Simulation summary

| crystal | space group | case | method | PBEsol+U+V band gap [eV] |
|---|---|---|---|---|
| NiAs2O4 | P42/mbc | element: Ni | PBEsol+U+V (U and V by linear response) | 2.87 |
| LiV4O10 | P-1 | element: V | PBEsol+U+V (U and V by linear response) | 2.93 |